CoSe (space group P63/mmc), (10-10) surface, 6.2 Å film; PBEsol; surface energy per unit area: 0.6 J/m2
Ga2Se3, (010) film, about 12 Å thick, with S for the outermost Se; PBEsol; mean NN distance: 2.346 Å; vertical height h between the lowest and highest atoms: 9.815 Å; substituent–host nearest-neighbor distance in the film: 2.209 Å
Sc4AlGaN6 (space group Cm, No. 8); r²SCAN (remark: doubtful: it includes the strain energy of another functional's geometry); formation enthalpy: -1.7 eV atom⁻¹
CoPtNiAl3 (space group Amm2, No. 38); PBEsol; net magnetic moment μ: 0.1 μB/atom
ordered Zn0.5Cd0.5Te (space group P4/mmm, No. 123); r²SCAN; density of states N(E) averaged over approximately EF ± 0.4 eV: 0.338 states/eV per atom; ΔH_mix relative to CdTe (Fm-3m) and ZnTe (Fm-3m): 35.29 meV per atom
SnGeSb2Te5 (space group Cm, No. 8); PBE; mean nearest-neighbour (NN) distance of tellurium for a coordination number of 4: 3.070 Å
Li2HfO3 (space group C2/c), (010) surface, 13.4 Å film; HSE06@PBE; ionization potential: 6.6 eV
Li3PS4 (space group I-42m, No. 121), (100) face, film thickness 11.1 Å; r²SCAN+rVV10; ionization potential: 6.0 eV
LaY (space group P-6m2, No. 187); LDA; lowest ω_opt(Γ) (< 0 if imaginary): 49.99 1/cm
Ge3Si3P4As2, Sn on the As site (next to 2 Ge and 1 Si) in a sheet, 1/6 substitution; PBEsol (remark: doubtful); energy of substitution: 1.1 eV
NbWTe4 (space group Cm, No. 8); PBE+D3(BJ); density of states N(E) averaged over approximately EF ± 0.2 eV: 0.516 states/eV per atom
In2Te3 (space group R-3m, No. 166), isolated sheet, 3-layer stack; PBE+D4; density of states N(E) averaged over approximately EF ± 0.2 eV: 0.329 states/eV per atom
Na3BiO4 (space group P2/c, No. 13), neutral vacancy on the O sublattice (4-fold site), 32 atoms per supercell, pure elements as reference; PBEsol; formation enthalpy: 2.4 eV
CoPd (space group R-3m, No. 166); PBEsol; cell volume per atom: 13 Å3/atom
CuPt-ordered In0.5Ga0.5P (space group R3m, No. 160), (11-20) face, film thickness 6.0 Å; r²SCAN; theoretical bandgap energy: 0.8 eV; vs experimental value: bulk In0.5Ga0.5P (CuPt-ordered, R3m): band gap = 1.85 eV (298 K, ordered alloy, smallest gap observed)
HfNbO4 (space group P-4m2), Y substituting for Hf, 1 in 4; LDA (remark: doubtful); density of states N(E) averaged over approximately EF ± 0.4 eV: 0.391 states/eV per atom